{"formula": "Tl atom inserted into amorphous SiO2", "case": "mean of per-cell minimum-energy sites", "xc": "DD-PBE0 on r2SCAN geometries", "remark": "not checked against measurements; a learned potential made the glass; a charge between them is left out, as it didn't stay on the guest", "trap level Et − Ev (3+/1+) [eV]": 1.18}
{"formula": "In-Ga-Zn oxide (amorphous, 5:1:3 metal atomic ratio)", "case": "O atom (bonded to 2 In and 2 Zn; 3.96 Å from the defect) at interstitial H (charge -1; as a hydroxyl; nearest metals Zn at 2.4 Å, In at 2.6 Å, Zn at 2.6 Å, In at 2.7 Å and Zn at 2.9 Å)", "xc": "HSE06 on r2SCAN geometries", "remark": "such values missed their lab check; a learned potential made the glass; it may ionize in a larger cell; metals trap two of the electrons, and in HSE06 such forms are almost never as stable as charge +1; includes a lasting rearrangement of the glass", "¹⁷O C_Q [MHz]": 3.11}
{"formula": "SO2 adsorption complex on clean Ru(0001)", "case": "undissociated, 0.99 molecules/nm²", "xc": "r2SCAN+rVV10", "remark": "this method missed its lab check", "adsorption energy (negative if bound) [eV]": -2.51}
{"formula": "2×1-reconstructed Si(100) with both atoms of each dimer terminated by one H apiece", "case": "reaction AsH3 → AsH2* + H* (opening one of the surface's Si-Si bonds), 1.18 nm² surface unit cell", "xc": "r2SCAN+rVV10", "length of the As-Si bond created by the reaction, measured in the product [Å]": 2.40, "length of the H-Si bond created by the reaction, measured in the product [Å]": 1.49}
{"formula": "gas-phase reaction NHF2 → NF2 + H", "xc": "a collision-limit estimate on CCSD(T)//PBE0-D3(BJ)", "remark": "not checked against measurements", "upper bound on log10(k∞/s⁻¹) at 200 °C": -17.7, "upper bound on log10(k∞/s⁻¹) at 300 °C": -11.7, "upper bound on log10(k∞/s⁻¹) at 400 °C": -7.5}
{"formula": "amorphous SiO2 surface bearing 4.1 OH groups per nm²", "case": "reaction O-[C4H12NSi]* + Ru(acac)3 → O-Ru(acac)2* + [C4H12NSi]acac (Ru(acac)3 = tris(acetylacetonato)ruthenium) at a full inhibitor layer of bis(dimethylamino)dimethylsilane (bound by SiMe2(NMe2)2 + H* → SiC4H12N* + C2H7N; 2.1 per nm²), 1.45 nm² surface unit cell", "xc": "r2SCAN+rVV10", "remark": "one patch of a glass that a learned potential made; the slab has a lower form", "Bader charge of the reacting Si atom at the transition state [e]": 3.10, "Bader charge of the reacting Ru atom at the transition state [e]": 1.66}
{"formula": "the second transition state in the aqueous cleavage of the Si-O bond of Si(OSi(OH)3)2F-OSi(OH)3 (a cluster model of SiO2) by acid hydrolysis with H3O⁺", "case": "3 further explicit waters, etchant at 1 mol/L, associative path; at this point: H transfer", "xc": "B3LYP-D4/C-PCM", "Si–O distance to the leaving group [Å]": 1.848, "imaginary-mode frequency νi (magnitude) [cm-1]": 508}
{"formula": "amorphous InGaZnO4 (cooled at 270 K/ps)", "case": "Zn atom (bonded to 4 O at 1.93 to 2.00 Å), defect-free, quenched sample 7", "xc": "r2SCAN", "remark": "such values missed their lab check; a learned potential made the glass", "C_Q (e²qQ/h) of ⁶⁷Zn [MHz]": 12.1, "electric field gradient asymmetry parameter": 0.76}
{"formula": "a free-standing (010) film of 6 cation layers cut from monoclinic (P21/c) HfO2", "case": "with 1 × (3 O replaced by 2 N) on each face per 26 Å² cell", "xc": "r2SCAN+rVV10", "remark": "not checked against measurements", "mean cation–N bond length for 4-coordinate N at the surface [Å]": 2.22, "average net atomic charge (Bader) of surface nitrogen with 4 cation neighbors [e]": -1.75, "mean cation–O bond length for 2-coordinate O at the surface [Å]": 1.96, "average net atomic charge (Bader) of surface oxygen with 2 cation neighbors [e]": -1.24}
{"formula": "otherwise clean GaN(11-20)", "case": "reaction H2O(g) + H* → OH* + H2(g) (exchange with a surface group; the molecule's H atom bonds to the surface group's H atom, and the rest of the molecule stays on the surface) at a surface Ga atom, 1.14 nm² cell", "xc": "r2SCAN+rVV10", "remark": "its k-points omit Γ, so the gap may be too wide", "slab LUMO energy relative to vacuum after the reaction step (any gaseous product removed) [eV]": -3.37}
{"formula": "an O vacancy with 2 N in place of 2 O beside it near the interface of amorphous HfO2 on amorphous In2O3", "case": "0.0 Å into the amorphous HfO2 from interface 1", "xc": "TASK", "remark": "one site in one model; the defect moves or rebonds away from this site; includes a wider rearrangement of the stack; an unsure charge correction; the same calculation in HSE06 missed its lab check", "(+4/+3) charge transition level above the a-In2O3 VBM [eV]": 0.89}
{"formula": "O diffusion along the Σ3 (110) twist grain boundary in bcc Mo", "xc": "RPBE", "remark": "the same calculation in r2SCAN missed its lab check", "E(substitutional O) − E(most stable O state there) [eV]": 1.05, "interstitial O energy relative to the most stable O site there [eV]": 0.00}